According to r²SCAN+rVV10, Zr (single atom) / pristine free-standing graphene (at the transition state for passing through) (remark: the spin state depends on the k-mesh) has an atomic moment of zirconium by Hirshfeld analysis of 0.00 Bohr magnetons and a total spin magnetic moment of 1.03 Bohr magnetons.